| Crystal | Space group | Functional | Remark | Result |
|---|---|---|---|---|
| Ag2Ga2Te3Se | C2 | r2SCAN and r2SCAN+rVV10 | signs depend on the cell's orientation | ionic contribution to the Pockels coefficient r32 -0.50 pm/V; ionic contribution to the Pockels coefficient r43 -0.36 pm/V; ionic contribution to the Pockels coefficient r12 0.54 pm/V; ionic contribution to the Pockels coefficient r63 -0.60 pm/V; ionic contribution to the Pockels coefficient r61 0.10 pm/V; ionic contribution to the Pockels coefficient r52 -0.34 pm/V |
| Zn2VIO7 | Pc | r²SCAN | signs depend on the cell's orientation | ionic contribution to the Pockels coefficient r51 -3.83 pm/V; ionic contribution to the Pockels coefficient r42 -2.17 pm/V; ionic contribution to the Pockels coefficient r23 -2.21 pm/V; ionic contribution to the Pockels coefficient r33 -2.07 pm/V; ionic contribution to the Pockels coefficient r31 -1.72 pm/V; ionic contribution to the Pockels coefficient r21 1.49 pm/V |
| magnesium mercury sulfide MgHgS2 | I-42d | r²SCAN | signs depend on the cell's orientation | ionic contribution to the Pockels coefficient r63 -6.45 pm/V; ionic contribution to the Pockels coefficient r41 -3.09 pm/V |
| magnesium sulfide | R3m | r²SCAN | signs depend on the cell's orientation | ionic contribution to the Pockels coefficient r33 1.20 pm/V; ionic contribution to the Pockels coefficient r13 -0.47 pm/V; ionic contribution to the Pockels coefficient r51 -0.41 pm/V; ionic contribution to the Pockels coefficient r22 0.20 pm/V |
| Cu2CdSiS4 | I-42m | r²SCAN | signs depend on the cell's orientation | ionic contribution to the Pockels coefficient r41 0.99 pm/V; ionic contribution to the Pockels coefficient r63 0.56 pm/V |
| V-Rh-Sn compound VRhSn | F-43m | r²SCAN | signs depend on the cell's orientation | ionic contribution to the Pockels coefficient r41 -0.84 pm/V |
| zinc silicate-II | - | r²SCAN | signs depend on the cell's orientation | ionic contribution to the Pockels coefficient r63 -0.10 pm/V; ionic contribution to the Pockels coefficient r41 0.08 pm/V |
| monoclinic bismuth titanate | - | r²SCAN | signs depend on the cell's orientation | ionic contribution to the Pockels coefficient r33 -13.2 pm/V; ionic contribution to the Pockels coefficient r23 -8.34 pm/V; ionic contribution to the Pockels coefficient r13 -4.45 pm/V; ionic contribution to the Pockels coefficient r42 -3.55 pm/V; ionic contribution to the Pockels coefficient r51 3.36 pm/V; ionic contribution to the Pockels coefficient r62 2.03 pm/V |
| barium strontium aluminum oxide BaSrAl4O8 | Imm2 | r²SCAN | signs depend on the cell's orientation | ionic contribution to the Pockels coefficient r42 -0.46 pm/V; ionic contribution to the Pockels coefficient r51 -0.50 pm/V; ionic contribution to the Pockels coefficient r13 -0.43 pm/V; ionic contribution to the Pockels coefficient r23 0.05 pm/V; ionic contribution to the Pockels coefficient r33 -0.50 pm/V |
| K3B3O4(OH)4·2H2O | Cmc21 | r²SCAN | signs depend on the cell's orientation | ionic contribution to the Pockels coefficient r33 -0.89 pm/V; ionic contribution to the Pockels coefficient r42 0.51 pm/V; ionic contribution to the Pockels coefficient r23 0.27 pm/V; ionic contribution to the Pockels coefficient r13 0.48 pm/V; ionic contribution to the Pockels coefficient r51 0.06 pm/V |
| BGSe | Pc | r2SCAN and r2SCAN+rVV10 | signs depend on the cell's orientation | ionic contribution to the Pockels coefficient r33 -1.69 pm/V; ionic contribution to the Pockels coefficient r23 0.98 pm/V; ionic contribution to the Pockels coefficient r51 0.74 pm/V; ionic contribution to the Pockels coefficient r13 0.71 pm/V; ionic contribution to the Pockels coefficient r42 0.66 pm/V; ionic contribution to the Pockels coefficient r53 -1.03 pm/V |
| calcium silicon nitride | I-42d | r²SCAN | signs depend on the cell's orientation | ionic contribution to the Pockels coefficient r63 -2.15 pm/V; ionic contribution to the Pockels coefficient r41 -0.67 pm/V |
| La2AgInS5 | Cmc21 | r²SCAN | signs depend on the cell's orientation | ionic contribution to the Pockels coefficient r51 -1.00 pm/V; ionic contribution to the Pockels coefficient r23 -1.24 pm/V; ionic contribution to the Pockels coefficient r13 -0.40 pm/V; ionic contribution to the Pockels coefficient r33 0.16 pm/V; ionic contribution to the Pockels coefficient r42 -0.22 pm/V |
| Mg2TeS | P3m1 | r2SCAN and r2SCAN+rVV10 | signs depend on the cell's orientation | ionic contribution to the Pockels coefficient r33 -2.54 pm/V; ionic contribution to the Pockels coefficient r13 0.03 pm/V; ionic contribution to the Pockels coefficient r22 0.05 pm/V; ionic contribution to the Pockels coefficient r51 0.37 pm/V |
| Al2TeS2 | I41md | r2SCAN and r2SCAN+rVV10 | signs depend on the cell's orientation | ionic contribution to the Pockels coefficient r51 -0.68 pm/V; ionic contribution to the Pockels coefficient r33 -0.21 pm/V; ionic contribution to the Pockels coefficient r13 -0.40 pm/V |
| potassium diselenide | P-62m | r2SCAN and r2SCAN+rVV10 | signs depend on the cell's orientation | ionic contribution to the Pockels coefficient r11 -0.10 pm/V |